Sr$_7$Sn$_{10}$As$_{12}$ (No. 10) (element: Sn, temperature: 800, vacancies: 2) was studied in PET-MAD, by classical dynamics (remark: an upper limit), where its log₁₀ D*(Sn) (value or upper bound, 800 K, 2% Sn vacancies, uMLIP MD) equals -8.11 cm²/s.